compound  case  method  remark  result
gas-phase proton-transfer reaction Ta(OH)2I3 + H2O → Ta(OH)3I2 + HI  -  ωB97X-D3(BJ)  -  relative entropy ΔS of the singlet TS in step 2 of 2 at 298 K and 1 bar (separated reactants as zero) -144.3 J/(mol K); zero-point vibrational energy (ZPVE) of the transition state relative to the separated reactants for singlet step 2 of 2 -8.8 kJ mol⁻¹
gas-phase ligand exchange Mo((CH3)3CN)2(N(CH3)2)2 + AlH3 → MoH((CH3)3CN)2(N(CH3)2) + AlH2(N(CH3)2)  -  ωB97X-D3(BJ) (ωB97X-V for some structures)  -  relative entropy ΔS of the singlet TS in step 2 of 2 at 298 K and 1 bar (separated reactants as zero) -202.7 J/(mol K); zero-point vibrational energy (ZPVE) of the transition state relative to the separated reactants for singlet step 2 of 2 12.3 kJ mol⁻¹
the gas-phase ligand exchange SnCl2 + Al(C2H5)3 → Sn(C2H5)Cl + Al(C2H5)2Cl  -  ωB97X-D3(BJ)  -  relative entropy ΔS of the singlet TS in step 2 of 2 at 298 K and 1 bar (separated reactants as zero) -195.8 J/(mol K); zero-point vibrational energy (ZPVE) of the transition state relative to the separated reactants for singlet step 2 of 2 6.5 kJ mol⁻¹
gas-phase reaction of RhH(PF3)3 with H2 giving the oxidative-addition product RhH3(PF3)3  -  ωB97X-D3(BJ)  -  relative entropy ΔS of the singlet TS in step 2 of 2 at 298 K and 1 bar (separated reactants as zero) -125.7 J/(mol K); zero-point vibrational energy (ZPVE) of the transition state relative to the separated reactants for singlet step 2 of 2 12.1 kJ mol⁻¹
gas-phase reaction Al(CH3CH(CH3)O)(CH3)2 + Si(OH)3(Si(OH)3) → Al(CH3CH(CH3)O)(Si(OH)3)(CH3) + Si(OH)3(CH3)  second reactant: a molecular model of an oxygen vacancy, which is an Si-Si bond; surface modeled: silica  ωB97X-D3(BJ)  another of the model's groups binds in the highest saddle, which may lie too low  relative entropy ΔS of the singlet TS in step 2 of 2 at 298 K and 1 bar (separated reactants as zero) -235.3 J/(mol K); zero-point vibrational energy (ZPVE) of the transition state relative to the separated reactants for singlet step 2 of 2 10.1 kJ mol⁻¹
gas-phase ligand exchange between IrCl(CO)3 and Si2H6 to form IrH(CO)3 and SiH3SiH2Cl  -  ωB97X-D3(BJ)  -  relative entropy ΔS of the singlet TS in step 1 of 2 at 298 K and 1 bar (separated reactants as zero) -173.2 J/(mol K); zero-point vibrational energy (ZPVE) of the transition state relative to the separated reactants for singlet step 1 of 2 5.1 kJ mol⁻¹
gas-phase ligand exchange between NbI5 and BCl3 to form NbClI4 and BCl2I  -  ωB97X-D3(BJ)  -  relative entropy ΔS of the singlet TS in step 1 of 2 at 298 K and 1 bar (separated reactants as zero) -178.0 J/(mol K); zero-point vibrational energy (ZPVE) of the transition state relative to the separated reactants for singlet step 1 of 2 0.6 kJ mol⁻¹
gas-phase protolysis Pt(CH3)3Cp + HBr → Pt(CH3)2CpBr + CH4  -  ωB97X-D3(BJ)  -  relative entropy ΔS of the singlet TS in step 2 of 2 at 298 K and 1 bar (separated reactants as zero) -154.6 J/(mol K); zero-point vibrational energy (ZPVE) of the transition state relative to the separated reactants for singlet step 2 of 2 13.3 kJ mol⁻¹
gas-phase addition MoO2(pentane-2,4-dionato)2 + NH3 → Mo(NH2O)(pentane-2,4-dionato)2(OH)  acac: acetylacetonate  ωB97X-D3(BJ)  -  relative entropy ΔS of the singlet TS in step 1 of 2 at 298 K and 1 bar (separated reactants as zero) -147.8 J/(mol K); zero-point vibrational energy (ZPVE) of the transition state relative to the separated reactants for singlet step 1 of 2 9.0 kJ mol⁻¹
gas-phase reaction of IrCl3 with SiH2Cl2 giving the oxidative-addition product IrH(SiHCl2)Cl3  -  ωB97X-D3(BJ)  -  transition-state entropy at 298 K and 1 bar relative to the separated reactants, triplet path, step 2 of 2 -175.3 J/(mol K); zero-point contribution to the transition-state enthalpy relative to the separated reactants, triplet path, step 2 of 2 -0.4 kJ mol⁻¹